{"compound": "Cd2 Cs1 K1 N4 Y2", "space_group": "#121", "method": "MACE-MPA-0 (machine-learned potential)", "volume [Å³ per atom]": 24.6}
{"compound": "CuPt-ordered InGaSb2", "space_group": "#160", "method": "GGA-PBEsol", "volume [Å³ per atom]": 31.6}